Calculated properties

[transition-state theory on optB88-vdW//r²SCAN+rVV10] clean TiN(100), reaction MoCl5 → MoCl4* + Cl* at a full inhibitor layer of benzoic acid (bound by PhCOOH → C7H5O2* + ½ H2; 5.6 per nm²), less one molecule per cell,, 1.78 nm² surface unit cell, gas-phase pressure of 10 Pa (remark: not checked against measurements; each molecule is taken to wait as the bound ion; from a constrained structure, not a true saddle; the top may be a constrained point on the way into the layer; with estimated vibrations): log10 of the backward rate constant (s⁻¹) at 400 °C = -9.4, log10 of the reactive sticking coefficient at 400 °C = -17.8